PbGe3C (space group No. 44) | DFT (r2SCAN) | calculated density: 7.394 g/cm³ | average nearest-neighbor distance: 2.311 Å | a: 3.277 Å | lattice parameter b: 22.32 Å | c-axis lattice parameter: 5.367 Å | mean bond length between the Pb site and its 8 nearest neighbours: 3.136 Å
Bi2O2S (space group Pnnm), +0.5% biaxial strain in the (100) plane | rSCAN (remark: doubtful) | reciprocal of the direction-averaged inverse hole effective mass: 0.898 m_0
WV2C (space group No. 63) | rev-vdW-DF2 | volume per atom: 11.3 Å³ per atom
C2H6Br2SSe (space group No. 14), at 1 GPa | rVV10 (remark: without LO-TO splitting) | ω_max(Γ): 3098 cm⁻¹